At the r2SCAN+D3(BJ)-ATM level, the (100) surface of Ca2Cu2Ga (Immm) (8.5 Å film) shows a surface energy of 1.1 J/m².
At the PBEsol level, the (100) surface of Pd5Au7 (C2/m) (6.4 Å film) shows a surface energy of 1.5 J/m².
At the r2SCAN level, tetragonal VRh2Ga(110) (P4/mmm, No. 123) (7.9 Å film) shows a surface energy of 2.1 J/m².
According to PBEsol, the (100) surface of MgMnP (P4/nmm) (3.7 Å film) has a surface energy of 1.5 J/m².
According to MACE-MPA-0 (machine-learned potential), monoclinic Cd4HgO5(100) (C2/m, No. 12) (9.6 Å film) has a surface energy of 1.2 J/m².
According to PBEsol, rhombohedral MnHgTe2(11-20) (R-3m, No. 166) (3.8 Å film) has a surface energy of 0.4 J/m².
According to r2SCAN, cubic IrIn2(110) (Fm-3m, No. 225) (6.7 Å film) has a surface energy of 1.1 J/m².
According to optPBE-vdW, cubic Fr2NaFeCl6(110) (Fm-3m, No. 225) (14.6 Å film) (remark: doubtful: it includes the strain energy of another functional's geometry) has a surface energy of 0.3 J/m².
According to r2SCAN, the (010) surface of In3Ga2P4Sb (Cm) (8.2 Å film) has a surface energy of 0.7 J/m².
According to r2SCAN, monoclinic Ge6SiC(010) (Cm, No. 8) (5.6 Å film) has a surface energy of 0.9 J/m².
According to AM05, cubic VW(001) (Fd-3m, No. 227) (12.2 Å film) (remark: doubtful: it includes the strain energy of another functional's geometry) has a surface energy of 4.0 J/m².
According to HSEsol, the (100) surface of Ag7Al (I4/mmm) (4.0 Å film) (remark: doubtful: it includes the strain energy of another functional's geometry) has a surface energy of 1.1 J/m².
At the r2SCAN+SOC level, tetragonal HfCu2Si2(100) (I4/mmm, No. 139) (3.7 Å film) shows a surface energy of 1.9 J/m².
According to PBEsol, rhombohedral CaTaN2(11-20) (R-3m, No. 166) (9.4 Å film) has a surface energy of 2.0 J/m².
At the HSE06 level, the (001) surface of WMo2Si6 (Fmmm) (13.6 Å film) (remark: doubtful: it includes the strain energy of another functional's geometry) shows a surface energy of 2.5 J/m².
According to WC, the (100) surface of YFeCrSi2 (I-4m2) (7.7 Å film) (remark: doubtful: it includes the strain energy of another functional's geometry) has a surface energy of 2.3 J/m².